Q: What does rev-vdW-DF2//r²SCAN+rVV10 give for the reaction O-AlMeCl* + NH3 → O-AlCl(NH2)* + CH4 (co-reactant's ligand exchange; following O-H* + AlMe2Cl → O-AlMeCl* + CH4; the grafted Al is bonded to one O and one OH of the surface) on α-cristobalite SiO2(101) with 4.9 single silanols per nm² (1.63 nm² cell) (remark: not checked against measurements)?
A: The adsorption energy before reaction (negative if bound) is -1.18 eV, the reaction energy (from the separated reactants to the separated products) is -0.81 eV, the reaction energy (from the separated reactants to the separated products, at the best site found) is -1.04 eV, the reaction energy (from the separated reactants to the adsorbed products, before desorption) is -0.96 eV and the desorption energy of the gaseous product is 0.15 eV.

Task: estimate the B3LYP-D4/C-PCM result for the third transition state in the aqueous cleavage of the Si-O bond of Si(OSiH3)(OH)2-OSiH3 (a cluster model of SiO2) by water (3 further explicit waters, in pure water, associative path; at this point: H transfer).
Answer: Si-O distance (bond to the leaving group) 1.884 Å and magnitude of the imaginary frequency 607 cm-1

Q: What does r²SCAN with a full core hole give for an O atom (neighbours Ga at 1.83 Å (which has 4 O), Ga at 1.90 Å (5 O), Zn at 1.97 Å (4 O)) in amorphous InGaZnO4 of low density (5.53 g/cm³) (defect-free, quenched sample 4, 1 eV broadening, energy scale calibrated to ZnO's measured peak) (remark: not checked against measurements; a learned potential made the glass)?
A: The peak cross-section of the O K-edge absorption (1st of 2 peaks) is 1.36 Mb and the peak cross-section of the O K-edge absorption (2nd of 2 peaks) is 0.85 Mb.

Q: What does HSE06 (relaxed in HSE06) give for F on O's site in amorphous In-Ga oxide (In:Ga = 1:5) (at an O site originally bonded to Ga at 1.85 Å, Ga at 1.86 Å, In at 2.18 Å, Fermi level at the conduction band minimum, against ½F2 and ½O2) (remark: a learned potential made the glass; not checked against measurements; one site in one model)?
A: The formation energy (charge +1) is -0.25 eV and the formation energy (charge -1) is 0.43 eV.

Q: What does optB88-vdW//rev-vdW-DF2 give for the elementary step CHC(CH)O* + * → CHCO* + CH* on Ru(10-15) (remark: the same calculation in rev-vdW-DF2 missed its lab check)?
A: The activation barrier from the adsorbed reactant is 1.00 eV.

Task: estimate the PBEsol result for 6-atom Pt cluster on CH₃-covered Si(111) with full coverage of one CH₃ on each top-layer Si atom (most stable structure located, not reacted with the substrate) (remark: the same calculation in r2SCAN+rVV10 missed its lab check; a larger cell may hold a lower, longer shape; rests on an intact structure that is metastable against reacting with the surface).
Answer: energy per atom relative to the bulk metal 2.51 eV and energy to split into adsorbed clusters of 4 and 2 atoms 3.57 eV

Task: estimate the HSE06-D3(BJ)//r²SCAN+rVV10 result for GeH4 adsorbed on Si0.5Ge0.5(100)-(2×1), with one H on each dimer atom (1.22 nm² cell) (remark: not checked against measurements; one random arrangement of the alloy).
Answer: molecular adsorption energy (negative if bound) -0.32 eV

Q: What does r²SCAN give for w-AlN:Sc with Sc at 8.33% of cation sites (no applied stress, one SQS realization with cell contents Al₄₄Sc₄N₄₈, uniformly poled (one domain))?
A: The piezoelectric constant e33 is 1.69 C/m², the piezoelectric constant e31 is -0.62 C/m², the piezoelectric constant e15 is -0.28 C/m² and the piezoelectric constant e31,f of a clamped film is -1.21 C/m².